Calculated properties

Crystal	Space group	Case	experiment	Theory	Remark	Theoretical band gap [eV]
SrBi2O4	C2/m	-	-	evGW0@r2SCAN	-	3.86
CuCdGaS₃	Cm	ordered, space group P1, 57% unlike pairs	-	DFT-HSE06	-	1.51
SO₂	Aea2	0.5 GPa	-	PBEsol+D3	-	1.73
ordered MgSe₀.₁₂₅Te₀.₈₇₅	Fmm2	ε_biax = +1.5% in the (100) plane, all other strains zero	-	DD-RSH-CAM	-	3.33
KGaTe₂	I4̄2d	-	-	TM	-	1.50
beta-PbO	-	ε = +1.6% along [001], all other strain components zero	unstrained PbO (massicot (β), Pbcm): band gap = 2.8 eV (approximate value)	CAM-B3LYP	-	5.88
Os₂Co₃Ge	P3̄m1	-	-	WC	-	0.00
GeO₂	C2/m	-0.5% [001] uniaxial strain	unstrained GeO2 (rutile, P42/mnm): band gap = 4.68 eV	optB88-vdW	-	3.73
La₁₈Ir₃CoNi₂	P1̄	6 GPa	-	DFT-HSE06	-	0.00
Ag2ZnSnS3Te	Cm	+1.5% shear strain between [100] and [010]	-	MN15	-	2.31
Cd₅HgS₃Te₃	Cm	+1.6% isotropic strain within the (001) plane	-	M06-SX	-	1.19
C₄H₈N₂O₄	C2/m	-	-	HSE06+D3	-	4.43
InGa₂Al₂P₅	I4̄m2	-	-	DFT-HSE06	-	2.07
chalcopyrite CuGaS₂	-	-2% [110] uniaxial strain	unstrained CuGaS2 (chalcopyrite, I-42d): band gap = 2.5 eV	SCAN0	-	3.13
Cr₈Pt	I4/mmm	-	-	DFT-r2SCAN	-	0.00
BaPbTi₂O₆	Amm2	20 GPa	-	DFT-HSE06	-	2.97
In₃GaP₂Sb₂	Amm2	-	-	MVS	-	0.55
AlPO₄	Cmcm	-	AlPO4 (phase not stated): optical gap = 8.1 eV	DFT-HSE06	-	7.29
Ba₄Hf₃S₁₀	I4/mmm	-	-	DFT-PBEsol	-	0.57
Ta₃Co₂	I4/mmm	-	-	DFT-HSE06	-	0.00
HfZrSnS₆	R3̄	lattice fixed to that of HfTiSnS₆	-	PBE0	-	2.07
Mn5Ga2Ge	I-4m2	-1% biaxial strain in the (001) plane	-	HSE12s	not the ground state	0.00
GeBiTe₃	P2₁/m	-	-	rev-vdW-DF2	-	0.00
Ba2AgSbO6	I4/m	+2.4% uniaxial strain along [001]	-	DFT-HSE06	-	2.22